Calculated properties

We ran r²SCAN+SOC on trigonal Ga2Al4AsSb5 [P3m1] and found that its energy of formation is -0.29 eV/atom.

When In2Te3 [I41md] is calculated with r²SCAN, the energy of formation is -0.44 eV/atom. When In2Te3 (F-43m) is measured, the formation enthalpy is -191.7 kJ/mol.

When rhombohedral LiCdSeCl [R3m] (lattice fixed to that of LiMgSeCl) is calculated with DD-PBE0, the calculated smallest direct gap is 3.052 eV.

We ran PET-OMAD-S (machine-learned potential) on cubic MgZnGa [F-43m] (remark: without LO-TO splitting) and found that its top optical phonon is 236 cm-1.

When ScAsTe [P4/nmm] is calculated with AM05, the energy of formation is -1.02 eV/atom.

We ran PET-OMAD-S (machine-learned potential) on tetragonal ordered Sr0.5Ca0.5RuGe [P4mm] and found that its elastic constant C44 is 26.89 GPa, its Poisson's ratio (Hill average) is 0.223, its longitudinal speed of sound in a polycrystal is 4.061 km/s, its transverse speed of sound in a polycrystal is 2.425 km/s and its elastic Debye temperature is 288.3 K.

When monoclinic AgAlSTe [Cc] is calculated with PBEsol, the hole mass (harmonic mean over directions) is 0.320 m_e, the shear modulus (Hill average) is 19.18 GPa, the Young's modulus (Hill average) is 51.94 GPa, the Poisson's ratio (Hill average) is 0.354, the longitudinal speed of sound in a polycrystal is 4.157 km/s and the transverse speed of sound in a polycrystal is 1.975 km/s.

We ran r²SCAN on rhombohedral Pb4CdTe5 [R-3m] and found that its energy of formation is -0.48 eV/atom.

When tetragonal BeHg4Se5 [I-4] is calculated with HISS, the calculated band gap is 0.91 eV.

We ran vdW-DF2 on trigonal Zr3C2 [P-3m1] and found that its lowest optical phonon at the zone centre (negative if imaginary) is 111.1 cm⁻¹.

We ran SevenNet-l3i5 (machine-learned potential) on tetragonal Au2Ni2SnSb [I4mm] (remark: without LO-TO splitting) and found that its top optical phonon is 175 cm-1.

When triclinic Si3CO8 [P1] is calculated with PBEsol, the volume is 14.1 Å³/atom.

When hexagonal yttrium dialuminide (YAl2) [P6/mmm] ((0001)-plane biaxial strain: +2%) is calculated with PBEsol (remark: without LO-TO splitting), the top optical phonon is 335 cm-1.

We ran SCAN+rVV10 on hexagonal ZrTaAlC [P63mc] and found that its energy of formation is -0.68 eV/atom.

We ran EV93 on rhombohedral RbCa2O6At [R-3] and found that its mean electronic relative permittivity is 3.350 and its long-wavelength refractive index (mean over directions) is 1.830.

We ran r²SCAN on orthorhombic Cs2NaInBr3Cl3 [Fmm2] and found that its volume is 32.2 Å³/atom.

We ran HSE06 on Nb2PtPd [P4/mmm] and found that its energy of formation is -0.59 eV/atom.

We ran HSE06 on monoclinic Au2GeS3 [Cc] and found that its calculated band gap is 1.71 eV.

When cubic magnesium peroxide (MgO2) [Pa-3] is calculated with LDA (remark: doubtful: it includes the strain energy of another functional's geometry), the energy of formation is -2.04 eV/atom. Measurements on it find a formation enthalpy of -148.9 kcal/mol (298 K).

We ran SevenNet-l3i5 (machine-learned potential) on cubic Sr3InO [Pm-3m] ((001)-plane biaxial strain: -2%) and found that its energy relative to the unstrained cell is 5.106 meV/atom and its mean in-plane stress, positive in tension is -1.469 GPa.

When rhombohedral CsScS2 [R-3m] is calculated with r²SCAN+rVV10, the hole mass (harmonic mean over directions) is 0.530 m_e.

When tetragonal Si3C [P-4m2] ((001)-plane biaxial strain: -0.8%) is calculated with M06-SX, the density of states within about 0.2 eV of the Fermi level is 0.068 states/eV per atom.

We ran r²SCAN on tetragonal ZnAl2SiN4 [I-42m] and found that its volume is 10.3 Å³/atom.

When Ta3Zr3CN2 [P3m1] is calculated with PET-OMAD-S (machine-learned potential), the shear modulus (Hill average) is 84.08 GPa, the Young's modulus (Hill average) is 219.9 GPa, the elastic constant C11 is 340.4 GPa, the elastic constant C12 is 103.0 GPa, the elastic constant C13 is 122.1 GPa and the elastic constant C33 is 337.1 GPa.

We ran MEAM (force field) on cubic Co4MnFe3 [Im-3m] and found that its volume is 11.6 Å³/atom.

When orthorhombic La2Pd2Si [Immm] is calculated with HSE06 (remark: doubtful: it includes the strain energy of another functional's geometry), the energy of formation is -0.97 eV/atom.

When cubic WRu2Zn [Fm-3m] (at 10 GPa) is calculated with SCAN, the volume is 13.5 Å³/atom.

We ran PET-OMat-S (machine-learned potential) on BaCaAs12 [Pm] (remark: without LO-TO splitting) and found that its top optical phonon is 220 cm-1.

We ran HSE06 on Mg2Si2PSb3 [C2] and found that its volume is 27.4 Å³/atom.

When tetragonal Sc3CoNi2 [P4/mmm] is calculated with PBEsol, the lattice constant a is 3.105 Å, the lattice constant c is 9.335 Å, the density is 5.743 g/cm³, the mean distance to the nearest neighbour is 2.682 Å and the mean distance from Ni to its 8 nearest neighbours is 2.699 Å.

We ran PET-OMAD-S (machine-learned potential) on orthorhombic ZrRhNiCu [Pmmm] and found that its lowest optical phonon at the zone centre (negative if imaginary) is 144.9 cm⁻¹.

When alpha-oxygen [C2/m] (at 4.5 GPa) is calculated with sX-LDA (remark: without LO-TO splitting), the top optical phonon is 1841 cm-1.